Compound  System  Theory  Remark  Result
an O vacancy with added F near the interface of SiO2 on Si(001) (model 3)  0.3 Å into the Si from interface 1  HISS  one site in one model; not checked against measurements  binding energy of F relative to a free F atom (positive if bound), charge state 0 before and after binding 4.34 eV; E<sub>bind</sub> (isolated F atom reference, E<sub>F</sub> = E<sub>VBM</sub>(Si), > 0 if bound) 5.57 eV; energy required to remove F as a free atom with E<sub>F</sub> at the center of the Si bandgap 4.87 eV; binding energy relative to an isolated F atom with the Fermi level at the Si conduction band minimum (positive = bound) 4.44 eV
•N≡Ga3 dangling bond with an added F, near the interface of SiO<sub>2</sub> on polar-face Al<sub>0.25</sub>Ga<sub>0.75</sub>N  in the Al<sub>0.25</sub>Ga<sub>0.75</sub>N, 1.1 Å away from interface 2 with SiO<sub>2</sub>, nitrogen face (000-1)  DFT-HSE06  one site in one model; the site was built around H, so may be tight; a lower structure may be missing; the passivant doesn't stay bonded at the defect; the defect moves or rebonds away from this site; not checked against measurements  binding energy of F relative to a free F atom (positive if bound), charge state -1 before and after binding 2.02 eV; F binding energy relative to the gas-phase atom (positive when bound, E<sub>F</sub> midway between the VBM and CBM of Al<sub>0.25</sub>Ga<sub>0.75</sub>N) 1.90 eV; energy cost of removing the bound F as a free atom with E<sub>F</sub> at the conduction band edge of Al<sub>0.25</sub>Ga<sub>0.75</sub>N 3.31 eV
•N≡Si2Ga dangling bond with an added F, near the interface of Si<sub>3</sub>N<sub>4</sub> on polar-face Al<sub>0.25</sub>Ga<sub>0.75</sub>N  interface 1, a-Si<sub>3</sub>N<sub>4</sub> on the metal face of Al<sub>0.25</sub>Ga<sub>0.75</sub>N(0001), 1.1 Å into the Si<sub>3</sub>N<sub>4</sub>  DFT-HSE06  one site in one model; the site was built around H, so may be tight; a lower structure may be missing; a nearby site is lower; a lower state of another sort isn't counted; not checked against measurements  binding energy of F relative to a free F atom (positive if bound), charge state 0 before and after binding 0.68 eV
N on O's site with added F near the interface of amorphous SiO2 on amorphous InGaZnO4  6.5 Å into the amorphous InGaZnO4 from interface 1  DFT-r2SCAN  one site in one model; includes a wider rearrangement of the stack; an unsure charge correction; not checked against measurements  binding energy of F relative to a free F atom (positive if bound), charge state +4 before and after binding 3.62 eV; binding energy of F relative to a free F atom (positive if bound), charge state +3 before and after binding 4.28 eV; binding energy of F relative to a free F atom (positive if bound), charge state +2 before and after binding 3.65 eV